Calculated properties

[TASK] O vacancy near the o-Hf₀.₅Zr₀.₅O₂(100)/a-SiO₂ interface, 1.9 Å from interface 1 in a-SiO₂, coordinated by 2 Si (remark: one site in one model; a metastable level in HSE06; the same calculation in HSE06 missed its lab check): ε(+1/0) − E_VBM (orthorhombic Hf₀.₅Zr₀.₅O₂) = 0.24 eV